DFT results

Within PBEsol, the Fe<sub>Mo</sub> defect in MgMoIr<sub>2</sub> (space group #123) (1/8 substitution) is found to have a density of states within about 0.4 eV of the Fermi energy of 0.616 states/eV per atom, an electron spin polarization in an energy window around E<sub>F</sub> of -2.07 %, a total spin moment per cell of 1.689 μ_B and a largest local magnetic moment (spin contribution) of 1.914 μ_B.
Within HSEsol, Fe<sub>2</sub>Al<sub>3</sub>Si (space group #227) is found to have a density of states within about 0.4 eV of the Fermi energy of 0.304 states/eV per atom.
Within vdW-DF3-opt1, Hf<sub>3</sub>Rh<sub>2</sub>NiGa<sub>3</sub> (space group #157) is found to have a density of states within about 0.4 eV of the Fermi energy of 0.504 states/eV per atom.
Within r²SCAN, Sb substituting for Ta (next to 13 Ta and 1 Te) in a sheet of Ta5Te2 (1 in 20) is found to have a density of states within about 0.4 eV of the Fermi energy of 0.567 states/eV per atom.
Within BLYP, V<sub>2</sub>Mo<sub>13</sub> (space group #2) is found to have a density of states within about 0.4 eV of the Fermi energy of 0.611 states/eV per atom.
Within PBEsol, Ta<sub>2</sub>CoRu<sub>3</sub> (space group #166) is found to have a density of states within about 0.4 eV of the Fermi energy of 1.195 states/eV per atom.
Within rVV10, NbWMoS<sub>6</sub> (space group #156) is found to have a density of states within about 0.4 eV of the Fermi energy of 0.269 states/eV per atom.
The In<sub>Sn</sub> defect (site 6 of 7) in Sn<sub>7</sub>Ge<sub>2</sub>Si<sub>5</sub> (space group #44) (1/14 substitution) was studied in HSE06, where its density of states within about 0.4 eV of the Fermi energy equals 0.090 states/eV per atom.
Sr<sub>3</sub>Zn<sub>11</sub> (space group #71) was studied in HISS, where its density of states within about 0.4 eV of the Fermi energy equals 0.321 states/eV per atom.
Within PBEsol, the Au<sub>Hf</sub> defect (8-fold site) in Hf<sub>5</sub>Si<sub>3</sub> (space group #193) (1/20 substitution) is found to have a density of states within about 0.4 eV of the Fermi energy of 0.527 states/eV per atom.
Within WC, a neutral O vacancy (next to 2 Ti) in Sr3Ti2AlO9 (space group P-3m1) (45-atom cell) is found to have a density of states within about 0.4 eV of the Fermi energy of 0.264 states/eV per atom.
Within r²SCAN, NbPtCu<sub>4</sub> (space group #216) (remark: doubtful: the average over energy may be far from the value at the Fermi level itself, and can even change the other way) is found to have a density of states within about 0.4 eV of the Fermi energy of 0.463 states/eV per atom.
Within HSE06, the neutral V<sub>Ge</sub> defect (5-fold site) in Sr<sub>2</sub>Ag<sub>4</sub>SnGe<sub>3</sub> (space group #115) (30-atom host supercell) is found to have a density of states within about 0.4 eV of the Fermi energy of 0.372 states/eV per atom.
The neutral V<sub>N</sub> defect (site 2 of 6) in HfZrTi<sub>4</sub>N<sub>6</sub> (space group #156) (48-atom host supercell) was studied in HISS, where its density of states within about 0.4 eV of the Fermi energy equals 0.316 states/eV per atom.
The neutral V<sub>Sn</sub> defect in Mg<sub>7</sub>InSn<sub>2</sub> (space group #139) (30-atom host supercell) was studied in MS0, where its density of states within about 0.4 eV of the Fermi energy equals 0.333 states/eV per atom.
The neutral V<sub>Ge</sub> defect in La<sub>2</sub>Rh<sub>3</sub>Ge (space group #194) (36-atom host supercell) was studied in HSE06, where its density of states within about 0.4 eV of the Fermi energy equals 0.477 states/eV per atom.